First-principles data

Compound, Case, Functional, Remark, 70 eV total electron ionisation (EI) cross-section [Å²], 100 eV total electron ionisation (EI) cross-section [Å²], 200 eV total electron ionisation (EI) cross-section [Å²], 500 eV total electron ionisation (EI) cross-section [Å²], 1000 eV total electron ionisation (EI) cross-section [Å²]
gaseous BH(NH2)2, name: diaminoborane, binary-encounter-Bethe (BEB) theory on G0W0 levels//ωB97X-D3(BJ), not checked against measurements, 7.84, 7.67, 6.13, 3.62, 2.20
gaseous CuCl(N2), name: chloro(dinitrogen)copper, binary-encounter-Bethe (BEB) theory on G0W0 levels//ωB97X-D3(BJ), not checked against measurements, 9.22, 9.54, 8.55, 5.71, 3.68
gaseous CuF(dmap), name: (1-dimethylamino-2-propoxo)fluorocopper, binary-encounter-Bethe (BEB) theory on G0W0 levels//ωB97X-D3(BJ), not checked against measurements, 20.6, 21.1, 18.4, 11.8, 7.44
gaseous SnCl3(OPh), name: trichloro(phenoxo)tin, binary-encounter-Bethe (BEB) theory on G0W0 levels//ωB97X-D3(BJ), not checked against measurements, 28.2, 27.3, 21.4, 12.4, 7.49
gaseous NbCl4(NHtBu), name: (tert-butylamido)tetrachloroniobium, binary-encounter-Bethe (BEB) theory on Hartree-Fock orbitals with an ωB97M-V threshold, not checked against measurements, 27.5, 26.9, 21.3, 12.5, 7.54
gaseous IrI(CO)2, name: dicarbonyliodoiridium, binary-encounter-Bethe (BEB) theory on G0W0 levels//ωB97X-D3(BJ), not checked against measurements, 17.2, 16.7, 13.4, 7.94, 4.84
gaseous TiF4(PMe3), name: tetrafluoro(trimethylphosphine)titanium, binary-encounter-Bethe (BEB) theory on G0W0 levels//ωB97X-D3(BJ), not checked against measurements, 19.7, 20.1, 17.0, 10.6, 6.56
gaseous WCl5(py), name: pentachloro(pyridine)tungsten, binary-encounter-Bethe (BEB) theory on G0W0 levels//ωB97X-D3(BJ), not checked against measurements, 36.0, 34.6, 26.9, 15.6, 9.36
gaseous Nb(SiMe3)Cl4, name: tetrachloro(trimethylsilyl)niobium, binary-encounter-Bethe (BEB) theory on Hartree-Fock orbitals with an ωB97M-V threshold, not checked against measurements, 27.4, 26.5, 20.7, 12.0, 7.20
gaseous BBr2, name: boron dibromide, binary-encounter-Bethe (BEB) theory on G0W0 levels//ωB97X-D3(BJ), not checked against measurements, 10.2, 9.55, 7.11, 3.97, 2.36
gaseous ZrCl3(StBu), name: (tert-butanethiolato)trichlorozirconium, binary-encounter-Bethe (BEB) theory on G0W0 levels//ωB97X-D3(BJ), not checked against measurements, 29.8, 28.5, 22.1, 12.7, 7.61
gaseous AlMe2Et, name: ethyldimethylaluminium, binary-encounter-Bethe (BEB) theory on G0W0 levels//ωB97X-D3(BJ), not checked against measurements, 16.2, 15.5, 11.9, 6.76, 4.05
gaseous Ta(NtBu)F2, name: (tert-butylimido)difluorotantalum, binary-encounter-Bethe (BEB) theory on G0W0 levels//ωB97X-D3(BJ), not checked against measurements, 20.6, 20.4, 16.6, 10.0, 6.15
gaseous ZnH(hmds), name: (bis(trimethylsilyl)amido)hydridozinc, binary-encounter-Bethe (BEB) theory on G0W0 levels//ωB97X-D3(BJ), not checked against measurements, 31.2, 30.2, 24.0, 14.3, 8.76
gaseous PtMe, name: methylplatinum, binary-encounter-Bethe (BEB) theory on G0W0 levels//ωB97X-D3(BJ), not checked against measurements, 11.9, 11.4, 8.99, 5.29, 3.21
gaseous Ti(OtBu)4, name: tetrakis(tert-butoxo)titanium, binary-encounter-Bethe (BEB) theory on G0W0 levels//ωB97X-D3(BJ), not checked against measurements, 58.2, 57.0, 45.7, 27.0, 16.4